NaSn$_{2}$(PO$_{4}$)$_{3}$ (R$\bar{3}$); r2SCAN meta-GGA; average Bader charge of Na: 0.92 e; average Bader charge of Sn: 2.79 e; average Bader charge of P: 3.92 e; average Bader charge of O: -1.52 e
La$_{3}$Pd$_{2}$In$_{3}$ (C2/m); r2SCAN meta-GGA; average Bader charge of La: 1.34 e; average Bader charge of Pd: -1.07 e; average Bader charge of In: -0.62 e
Sc$_{8}$P$_{3}$S$_{4}$ (C2/m); r2SCAN meta-GGA; average Bader charge of Sc: 1.54 e; average Bader charge of P: -1.97 e; average Bader charge of S: -1.60 e
YPd$_{4}$As$_{2}$ (P4$_{2}$/mnm); r2SCAN meta-GGA; average Bader charge of Y: 1.82 e; average Bader charge of Pd: -0.25 e; average Bader charge of As: -0.40 e